{"formula": "2H-MoTe2", "sg": "#194", "case": "+0.5% uniaxial strain along [11-20]", "xc": "rev-vdW-DF2", "strain energy [meV atom⁻¹]": 0.213, "applied uniaxial stress (σ > 0 for tension) [GPa]": 0.535}